Simulation summary

Formula  Symmetry  Method  Remark  Result
YScIn2N4  Cm  SevenNet-l3i5 (machine-learned potential)  -  volume 13.1 Å³ per atom
CdZnPt2F12  P-1  PBE+rVV10L  doubtful  hole mass (harmonic mean over directions) 3.590 m_e